Simulation summary

When trigonal PbBi$_{4}$Te$_{7}$ (P$\bar{3}$m1) is calculated with r2SCAN+rVV10, the centroid of the Pb-projected phonon DOS is 59 cm-1, the centroid of the Bi-projected phonon DOS is 68 cm-1 and the centroid of the Te-projected phonon DOS is 91 cm-1. When hexagonal Dy$_{3}$NiAlS$_{7}$ (P6$_{3}$) is calculated with r²SCAN, the centroid of the Dy-projected phonon DOS is 100 cm-1, the centroid of the Ni-projected phonon DOS is 153 cm-1, the centroid of the Al-projected phonon DOS is 345 cm-1 and the centroid of the S-projected phonon DOS is 247 cm-1. We ran r2SCAN+U on triclinic BaV$_{3}$O$_{8}$ (P$\bar{1}$) and found that its centroid of the Ba-projected phonon DOS is 70 cm-1, its centroid of the V-projected phonon DOS is 364 cm-1 and its centroid of the O-projected phonon DOS is 426 cm-1. When tetragonal ZnMnO$_{2}$ (I$\bar{4}$2d) is calculated with r2SCAN+U, the centroid of the Zn-projected phonon DOS is 180 cm-1, the centroid of the Mn-projected phonon DOS is 192 cm-1 and the centroid of the O-projected phonon DOS is 429 cm-1. When rhombohedral Sr$_{2}$LaSbO$_{6}$ (R$\bar{3}$) is calculated with r²SCAN, the centroid of the Sr-projected phonon DOS is 122 cm-1, the centroid of the La-projected phonon DOS is 150 cm-1, the centroid of the Sb-projected phonon DOS is 243 cm-1 and the centroid of the O-projected phonon DOS is 378 cm-1. When MgGe(PO4)2 (C2/m) is calculated with r²SCAN, the centroid of the Mg-projected phonon DOS is 280 cm-1, the centroid of the Ge-projected phonon DOS is 279 cm-1, the centroid of the P-projected phonon DOS is 656 cm-1 and the centroid of the O-projected phonon DOS is 548 cm-1. When tetragonal BaZnPF (P4/nmm) is calculated with r²SCAN, the centroid of the Ba-projected phonon DOS is 101 cm-1, the centroid of the Zn-projected phonon DOS is 127 cm-1, the centroid of the P-projected phonon DOS is 236 cm-1 and the centroid of the F-projected phonon DOS is 237 cm-1. We ran r2SCAN+rVV10 on orthorhombic Sr$_{3}$As$_{4}$ (Fdd2) and found that its centroid of the Sr-projected phonon DOS is 113 cm-1 and its centroid of the As-projected phonon DOS is 137 cm-1.